{"formula": "HCHO_ad → HCO_ad + H_ad on PtSi (011) (Si-terminated, axes b < a < c)", "xc": "rev-vdW-DF2", "C-H bond length in the transition state (breaking bond) [Å]": 1.68, "rigid-slab imaginary frequency at the first-order saddle point, given as a positive number [1/cm]": 819, "net charge on the adsorbate at the saddle point (Bader partitioning) [e]": -1.14, "ZPE correction to E_a,fwd [eV]": -0.16}
{"formula": "CoSi2 (cobalt disilicide)", "sg": "Fm-3m", "case": "randomly distributed Si vacancies, Si-site fraction 18%, overall site fraction 12.1/100", "xc": "r2SCAN on PBEsol geometries", "remark": "the lattice partly rebuilt itself on relaxing; a cell changed shape, which a film might not allow; not fully relaxed", "approximate relative contribution of cobalt to the PDOS at E_F [%]": 85, "approximate relative contribution of silicon to the PDOS at E_F [%]": 15}
{"formula": "the aqueous conversion of [In(C2H7O7P2)(H2O)4]²⁺ (octahedral, singlet, ligand bound by 2 phosphoryl O, protonated at alcohol O and phosphoryl O ×3) to [In(C2H7O7P2)(H2O)6]²⁺ (pentagonal bipyramidal, singlet, ligand bound by 1 phosphoryl O, protonated at alcohol O and phosphoryl O ×3)", "case": "balanced by liquid water; ligand, in any protonation state: 1-hydroxyethane-1,1-diphosphonate", "xc": "ωB97M-V/SMD//B3LYP-D4 with 12 explicit outer waters and a learned potential's vibrations", "remark": "not checked against measurements; unsure by about 10 kJ/mol", "Gibbs energy change under standard-state conditions at 25 °C [kJ/mol]": 34.0}
{"formula": "InN", "sg": "P63mc", "case": "P on N's site at the I2 stacking fault on (0001), charge 0", "xc": "r²SCAN", "remark": "not checked against measurements", "E_seg at the site nearest the fault plane, negative for binding [eV]": -0.124, "Δγ per 1% of sites (dilute random solution estimate) [mJ/m²]": -1.7}
{"formula": "amorphous In-Ga-Zn-O (In:Ga:Zn = 3:1:1)", "case": "98 O atoms, quenched structure 4, no defects", "xc": "r2SCAN with semicore states", "remark": "such values missed their lab check; a learned potential made the glass", "average absolute nuclear quadrupole coupling constant C_Q of ¹⁷O across all sites [MHz]": 3.33, "mean absolute ¹⁷O C_Q of the 42 OM3 sites (M = metal) [MHz]": 4.41, "mean absolute ¹⁷O C_Q of the 56 OM4 sites (M = metal) [MHz]": 2.53}
{"formula": "gas-phase reaction Fe(CO)4(NMe3) → Fe(CO)3(NMe3) + CO", "xc": "a collision-limit estimate on ωB97M(2)//PBE0-D3(BJ)", "remark": "not checked against measurements; far from the other functionals; a ground state's spin is unsure", "log10 of the upper-bound first-order rate constant (s⁻¹) in the high-pressure limit at 200 °C": -4.3, "log10 of the upper-bound first-order rate constant (s⁻¹) in the high-pressure limit at 300 °C": -0.1, "log10 of the upper-bound first-order rate constant (s⁻¹) in the high-pressure limit at 400 °C": 2.8}
{"formula": "Rh (rhodium)", "sg": "Fm-3m", "case": "free-standing (110) slab, 1.75 nm thick,, [1-10] transport, 13 ML slab, 300 K", "xc": "PBEsol on rescaled r2SCAN geometries", "remark": "not checked against measurements; functionals differ widely on its moments", "ballistic conductance per unit width for a Fermi level shift of -0.2 eV [G₀/nm]": 37.1, "ballistic conductance per unit width for a Fermi level shift of -0.1 eV [G₀/nm]": 38.6, "ballistic conductance per unit width for a Fermi level shift of +0.1 eV [G₀/nm]": 38.1, "ballistic conductance per unit width for a Fermi level shift of +0.2 eV [G₀/nm]": 41.2}
{"formula": "alpha-Al2O3", "sg": "R-3c", "case": "interstitial Cu, charge +2, spin 1/2, about Ci symmetry, nucleus: O with 4 Al at 1.84 to 2.00 Å, 4.61 Å from the atom with the most spin, mean of 4 alike", "xc": "HSE06", "¹⁷O A-tensor eigenvalue of smallest magnitude [MHz]": -0.46, "principal component of A(¹⁷O) with the second-largest magnitude [MHz]": -0.46, "¹⁷O principal hyperfine coupling constant (largest in magnitude) [MHz]": -1.95, "core-polarisation term of the isotropic ¹⁷O HFCC [MHz]": 0.30}
{"formula": "reaction Ti(N(CH3)2)(NH2)(Cp)* + H* → Ti(NH2)(Cp)* + HN(CH3)2* on N/Ti-terminated TiN(100)", "xc": "harmonic transition-state theory on rev-vdW-DF2", "remark": "this method missed its lab check on barriers; the saddle is only one stage's, and another may be higher; DFT didn't follow the whole path", "log10(k_f/s⁻¹) at 200 °C, per site at unit coverages": -2.3, "log10(k_f/s⁻¹) at 300 °C, per site at unit coverages": 0.4, "log10(k_f/s⁻¹) at 400 °C, per site at unit coverages": 2.2, "base-10 logarithm of the per-site reverse rate constant in s⁻¹ at 300 °C and unit coverages": 3.8}
{"formula": "an O vacancy holding one H in amorphous Ga2O3", "case": "24 sampled sites that can trap electrons, Fermi level at the conduction band minimum", "xc": "r²SCAN", "remark": "a learned potential made the glass; not checked against measurements", "proportion of sites with a stable charge of +1 [%]": 88, "proportion of sites with a stable charge of -1 [%]": 12}
{"formula": "bare W(110)", "case": "inhibitor layer of N,N-dimethylaniline (bound by PhNMe2 → C8H10N* + ½ H2), 1.48 nm² cell", "xc": "optB88-vdW//r2SCAN+rVV10", "remark": "r2SCAN+rVV10 missed its lab check on layers' densities and losses", "saturation coverage, until sites run out or further molecules gain over 2.0 eV less than the first [molecules per nm²]": 2.0}
{"formula": "gaseous Fe(OH)(Me-amd)", "case": "name: (N,N'-dimethylacetamidinato)(hydroxo)iron", "xc": "ωB97M-V//ωB97X-D3(BJ)", "remark": "not checked against measurements", "first vertical ionization energy [eV]": 7.39, "adiabatic ionisation potential (AIP) [eV]": 7.24, "AEA (anion rearranges) [eV]": 0.23, "vertical detachment energy of the rearranged anion [eV]": 1.00}
{"formula": "reduced-density amorphous InGaZnO4 (ρ = 5.53 g cm⁻³)", "case": "O atom (bonded to 1 Ga and 2 Zn; 3.41 Å from the defect) at an O vacancy (charge +2; the missing O was bonded to 2 Ga and 2 Zn; nearest metals Zn at 2.1 Å, Ga at 2.3 Å, Ga at 2.4 Å, Zn at 2.4 Å and Ga at 2.9 Å)", "xc": "r²SCAN", "remark": "such values missed their lab check; a learned potential made the glass", "¹⁷O C_Q [MHz]": 3.48, "asymmetry parameter η of the electric field gradient tensor": 0.76}
{"formula": "F occupying the oxygen site in amorphous 5:1:3 In-Ga-Zn oxide", "case": "parent site O, CN = 3: Ga (1.85 Å), Zn (1.94 Å), Zn (1.95 Å)", "xc": "HSE06 (relaxed in HSE06)", "remark": "a learned potential made the glass; not checked against measurements; one site in one model", "transition level (−/+) below E_c [eV]": -0.57}
{"formula": "bare Mo(110) slab", "case": "reaction BuNH2 → C4H10N* + H* (by N-H scission; BuNH2 = butylamine), 1.12 nm² supercell", "xc": "optB88-vdW//r2SCAN+rVV10", "remark": "r2SCAN+rVV10 missed its lab check on barriers", "E_a from the adsorbed state [eV]": 0.87, "transition-state energy relative to the separated reactants [eV]": -0.69}
{"formula": "Cl segregants at the asymmetric 52.2° Σ75 (3 -4 0)/(2 -11 10) grain boundary in fcc Cu", "case": "lowest-energy structure located, 2.09 solutes per nm²", "xc": "PBEsol", "remark": "not checked against measurements; the solute changed the boundary's structure", "mean E_seg per solute from the lowest-energy site in bulk Cu, negative if bound [eV]": -1.49}
{"formula": "SiCl4 on fluorinated rutile GeO2(110) (5.6 terminal F and 5.6 bridging F per nm²)", "case": "coverage 0.93 × 10¹⁴ cm⁻², molecular state", "xc": "r2SCAN+rVV10", "net charge of the adsorbed species by Bader partitioning [e]": 0.03, "ΔE_vac on adsorption [eV]": -0.09}
{"formula": "CH3O* on Ru(10-11)", "case": "surface cell area 0.93 nm²", "xc": "r2SCAN+rVV10//rev-vdW-DF2", "remark": "lies above a mixture of thinner and denser layers in rev-vdW-DF2", "coverage-dependent average formation energy per adsorbate, θ = 11.9 nm⁻², relative to CH4, H2O and H2 in the gas phase [eV]": 1.13}
{"formula": "β-Si3N4(0001) termination carrying 6.0 NH2 + 6.0 NH per nm²", "case": "Ga atom (in C2H7GaN; bonded to N and C, and to 2 N of the surface) of the adsorbed product of the step N-GaEt2* + NH3 → N-GaEt(NH2)* + C2H6 (earlier: GaEt3 binds at N-H and loses Et as C2H6), at a coverage of 0.67/nm²", "xc": "r2SCAN+rVV10", "remark": "the product may have lower forms", "length of the Ga–N bond [Å]": 1.88, "length of the Ga–C bond [Å]": 2.00, "shortest Ga–N bond length to the surface [Å]": 1.94, "d_max(Ga–N) to the surface [Å]": 2.07, "height h above the top non-H atom of the adsorbate-free slab [Å]": 0.3}
{"formula": "isolated Li⁰–Sc⁰ atom pair", "case": "lowest electronic state found, interaction energy divided by the bare nuclear Coulomb repulsion", "xc": "scalar-relativistic r2SCAN", "remark": "not checked against measurements", "screening function Φ(R = 0.7 Å)": 0.0584, "screening function Φ(R = 0.8 Å)": 0.0440, "screening function Φ(R = 0.9 Å)": 0.0323, "screening function Φ(R = 1 Å)": 0.0232, "screening function Φ(R = 1.1 Å)": 0.0165, "screening function Φ(R = 1.2 Å)": 0.0118}
{"formula": "Zn substituting for Ni at the Σ3 (112)[1-10] symmetric tilt grain boundary in CsCl-type NiAl", "case": "2.49 solutes per nm² of boundary", "xc": "LAK + Landauer transport", "remark": "the same calculation in r2SCAN missed its lab check on pure metals' clean boundaries; may not be converged", "increase in resistance-area product over the clean boundary [fΩ m²]": 0.034, "specific resistance [fΩ m²]": 0.340, "mean electron reflection probability [%]": 26.2, "Landauer conductance per unit area [×10¹⁵ S/m²]": 0.7709}
{"formula": "amorphous In-Ga-Zn oxide (In:Ga:Zn = 4:2:3)", "case": "In atom (bonded to 5 O; 3.03 Å from the defect) at an O vacancy (charge +2; the missing O was bonded to 2 In, 1 Ga and 1 Zn; nearest metals Ga at 2.1 Å, In at 2.4 Å, In at 2.5 Å, Zn at 2.7 Å and In at 3.0 Å)", "xc": "r²SCAN", "remark": "not checked against measurements; a learned potential made the glass; without the cell's charged background, about 0.2 eV higher per unit of positive charge; with the core hole its sign may differ", "In 1s XPS binding energy shift (initial-state approximation) referenced to the mean of all In sites in the defect-free film [eV]": 0.12, "initial-state In 1s core-level shift (CLS) from the same atom's binding energy in the pristine structure [eV]": 0.16}
{"formula": "PtPb", "sg": "P63/mmc", "case": "r2SCAN structure", "xc": "PBEsol + Boltzmann transport with a constant mean free path", "remark": "not checked against measurements", "three-axis average of the transverse orbital MR at a field-mean free path product of 100 T nm [%]": 0.86, "three-axis average of the transverse orbital MR at a field-mean free path product of 1000 T nm [%]": 28, "orbital magnetoresistance with field parallel to current (average of three axes, B times mean free path = 100 T nm) [%]": 0.50, "orbital magnetoresistance with field parallel to current (average of three axes, B times mean free path = 1000 T nm) [%]": 15}
{"formula": "(2×1)-reconstructed Ge(100) surface with each dimer atom capped by a single F", "case": "etch step (*Ge)2(*GeF)GeF + HF(g) → (*Ge)2GeF2 + *GeHF (HF breaking the Ge-Ge dimer bond), 1.28 nm² surface cell", "xc": "RPBE//r2SCAN+rVV10", "remark": "not checked against measurements", "E_ads = E(surface + reactant) − E(surface) − E(reactant) [eV]": -0.02, "relative energy of the product (separated reactants = 0) [eV]": -0.20}
{"formula": "hydrogenated amorphous silicon-carbon alloy (a-SiC:H) with 42 at.% H (model composition Si40C44H60)", "case": "reaction Si-H + H2 → Si-H + H2 of one molecule with one Si-H bond, at one 1.47 Å bond picked for a low transition state, with the attacked Si bonded to 1 H and 3 C, and the leaving H to 1 Si, at the transition state", "xc": "r2SCAN+rVV10", "remark": "the glass is a bond-switching model; other bonds change too", "net atomic charge on the attacked Si (Bader) [e]": 2.74, "atoms-in-molecules (AIM) net charge of the leaving hydrogen [e]": -0.40, "net Bader charge on the reacting molecule's attacking H [e]": -0.44, "Bader charge of the transferred hydrogen [e]": 0.07}
{"formula": "the transition state of the gas-phase protolysis WF6 + HN(CH3)2 → W(N(CH3)2)F5 + HF", "case": "singlet path", "xc": "ωB97X-D3(BJ)", "imag. freq. (abs. value) [1/cm]": 219, "net charge of the first reactant fragment from Hirshfeld population analysis [e]": -0.13}
{"formula": "HfO2:Pr (Pca2₁, 6.25% cation-site substitution, 1.56% of O sites vacant for charge balance)", "case": "cell and ions relaxed to zero stress, single Hf30Pr2O63 SQS cell, single-domain state, 1 along the long axis, 3 along P measured from the fluorite phase", "xc": "LDA", "remark": "not checked against measurements", "d33 [pm/V]": -3.1, "d31 [pm/V]": -1.2, "d32 [pm/V]": -2.2, "d15 [pm/V]": -1.9, "d24 [pm/V]": 7.5, "d33,f (clamped film, along c) [pm/V]": -4.26}
{"formula": "isolated Y⁰–Pd⁰ atom pair", "case": "lowest-energy electronic solution found, vs. two non-interacting atoms", "xc": "scalar-relativistic ωB97M-V", "remark": "not checked against measurements", "interatomic potential at 0.7 Å [eV]": 886.3, "interatomic potential at 0.8 Å [eV]": 531.9, "interatomic potential at 0.9 Å [eV]": 316.6, "interatomic potential at 1 Å [eV]": 190.9, "interatomic potential at 1.1 Å [eV]": 117.1, "interatomic potential at 1.2 Å [eV]": 72.49}
{"formula": "hydroxylated m-HfO2(-111) slab with 2.3 singly coordinated and 2.3 bridge-bonded OH groups per nm² of surface", "case": "Cl atom (in Cl3Si; bonded to Si, and to Hf of the surface; one of 2 alike) of the adsorbed product of the step O-H* + SiCl4 → O-SiCl3* + HCl, at a coverage of 0.76/nm²", "xc": "HSE06 ΔSCF on r2SCAN+rVV10 geometries", "remark": "its lab check passed, but had no case like this; the product may have lower forms", "Cl 2p3/2 binding energy (referenced to the vacuum level of the adsorbate-free surface, calibrated to one measured line) [eV]": 204.42}
{"formula": "GeH4 adsorption on clean P4_2/mnm SnO2(110)", "case": "coverage 0.78 × 10¹⁴ cm⁻², molecular state", "xc": "ωB97M-V//r2SCAN+rVV10", "remark": "not checked against measurements; depends on the slab's thickness; at best metastable, as a reacted form is lower in r2SCAN+rVV10", "adsorption energy, defined as E(adsorbate/surface) − E(surface) − E(free adsorbate) [eV]": -0.68}
{"formula": "N on O's site in a stack of amorphous SiO2 between Ru(0001) electrodes with 1.1 more O per nm²", "case": "1.2 Å from the electrode's outer plane at interface 1, at a site bonded to 1 Ru + 1 Si, 10.5×10¹³ per cm²", "xc": "HSE06", "remark": "one site in one model; the defect moves or rebonds away from this site; run without spin", "Bader electron transfer from the defect to the electrode": -0.17, "net atomic charge of N from Bader analysis [e]": -1.49}
{"formula": "reaction Al(iPr-amd)I2* → AlI2* + iPr-amd* on Al-terminated θ-CuAl2(001)", "case": "iPr-amd: N,N'-diisopropylacetamidinate", "xc": "r2SCAN+rVV10//rev-vdW-DF2", "remark": "this method puts whole depositions too far uphill", "ΔE_rxn (species adsorbed separately) [eV]": -0.18}